With r²SCAN+rVV10, we obtain for a Pca2_1 Hf$_{0.5}$Zr$_{0.5}$O$_2$ (011) slab in vacuum (8 cation layers) (polar c axis, layer-by-layer Hf/Zr ordering, 3 adsorbed NH$_3$ per face per 37 Å² surface unit cell) (remark: not checked against measurements; some molecules are loosely bound and turn easily; sensitive to the arrangement of H; the k-mesh can miss a band edge) an electron affinity from the bulk CBM at the positive polar surface of 0.25 eV and an electron affinity E$_{vac}$ − E$_C$ (bulk E$_C$, surface with negative bound polarization charge) of 1.18 eV.

With one-shot HSE06 on r²SCAN+rVV10 orbitals and geometries, we obtain for a free-standing (-101) film of 8 cation layers cut from monoclinic (P21/c) HfO2 (with 1 × (O replaced by 2 F) on each face per 35 Å² cell) (remark: not checked against measurements; the k-mesh can miss a band edge) an electron affinity measured from the bulk E$_C$ to the mean of the two surface vacuum levels of 3.70 eV.

With HSE06 on r²SCAN+rVV10 geometries, we obtain for a freestanding (101)-oriented tetragonal ZrO$_2$ (P42/nmc) thin film with a thickness of 3 cation layers (each surface loses 4 O per 45 Å² cell and gains 2 F per O lost, hkl referred to a 3.6 × 3.6 × 5.2 Å cell) (remark: not checked against measurements; it may have no barrier to the lower form; only metastable; the k-mesh can miss a band edge) an electron affinity measured from the bulk E$_C$ to the mean of the two surface vacuum levels of 5.49 eV.

With one-shot HSE06 on r²SCAN+rVV10 orbitals and geometries, we obtain for a free-standing (001) film of 7 cation layers cut from α-PbO2-type (Pbcn) TiO2 (indexed on a 4.5 × 5.5 × 4.9 Å cell, bare) (remark: not checked against measurements; one-shot gaps come out too wide in this compound; the k-mesh can miss a band edge) an electron affinity χ (two-surface average) of 3.45 eV and a calculated bandgap (counting any surface states) of 4.50 eV.

Calculations on a free-standing (0001) film of 4 cation layers cut from wurtzite (P63mc) AlN (2×2 cell, with 3 × (OH⁻ added on the positive face and H⁺ added on the negative face) per 33 Å² cell) with one-shot HSE06 on r²SCAN+rVV10 orbitals and geometries (remark: not checked against measurements; sensitive to the arrangement of H; the k-mesh can miss a band edge) yield an electron affinity from the bulk CBM at the positive polar surface of 0.71 eV and an electron affinity E$_{vac}$ − E$_C$ (bulk E$_C$, surface with negative bound polarization charge) of -0.53 eV.

With r²SCAN+rVV10, we obtain for a free-standing (11-20) film of 6 cation layers cut from α (corundum, R-3c) Ga2O3 (indexed on a 5.0 × 5.0 × 13.4 Å cell, with 2 HF taken up on each face per 39 Å² cell) (remark: not checked against measurements; sensitive to the arrangement of H; the k-mesh can miss a band edge) an electron affinity measured from the bulk E$_C$ to the mean of the two surface vacuum levels of 4.68 eV.